According to HSE06, Mn4FeRu3Ni4In4 (P-43m, no. 215) has a V/N of 14.9 Å³/atom.